r2SCAN gives Y3In4 in R-3 a cell volume per atom of 26.2 Å3/atom.

r2SCAN gives YRhIn in P-62m an elastic stiffness C11 of 145 GPa, an elastic stiffness C12 of 93.5 GPa, an elastic stiffness C13 of 89.5 GPa, an elastic stiffness C33 of 126 GPa and an elastic stiffness C44 of 44.8 GPa.

r2SCAN+rVV10 predicts that Au3Bi2Sb2 in C2/m has a ħω_p (intraband, unscreened) of 5.89 eV, a smallest eigenvalue of the unscreened plasma frequency tensor of 4.41 eV, a lowest plasmon frequency of 10.58 eV, a quasi-static Q_LSPR (−ε_1/ε_2) at 633 nm of 0.62, an α_s (opaque sample) of 28 % and a T_lum (film thickness 10 nm) of 21 %.

r2SCAN predicts that Ti2N2S in P6_3/mmc has an E_form of -1.61 eV atom⁻¹.

r2SCAN+rVV10 gives Cs2Ag2TiTe4 in C222 a principal component of the electric field gradient at the cesium site of -4.07 ×10²¹ V/m², an EFG asymmetry (Cs) of 0.44, a modulus of the cesium nuclear quadrupole coupling e²Qq/h of 0.337 MHz, a highest zero-field quadrupole resonance frequency of the Cs nuclei of 0.071 MHz, a principal component of the electric field gradient at the titanium site of -1.08 ×10²¹ V/m² and an EFG asymmetry (Ti) of 0.03.

r2SCAN+rVV10 gives Rb3ScAs2 in Ibam an elastic stiffness C11 of 27.2 GPa, an elastic stiffness C12 of 12.5 GPa, an elastic stiffness C13 of 7.0 GPa, an elastic stiffness C22 of 31.3 GPa, an elastic stiffness C23 of 14.2 GPa and an elastic stiffness C33 of 48.0 GPa.

r2SCAN predicts that Ta4CoAs in I422 has a (ρλ)_max (worst transport axis) of 56.4 ×10⁻¹⁶ Ω m².

r2SCAN gives CaMoB4 in P6/mmm a modulus of the molybdenum nuclear quadrupole coupling e²Qq/h of 0.921 MHz, a highest zero-field quadrupole resonance frequency of the Mo nuclei of 0.276 MHz, a principal component of the electric field gradient at the boron site of 0.37 ×10²¹ V/m², an EFG asymmetry (B) of 0.00, a modulus of the boron nuclear quadrupole coupling e²Qq/h of 0.367 MHz and a highest zero-field quadrupole resonance frequency of the B nuclei of 0.183 MHz.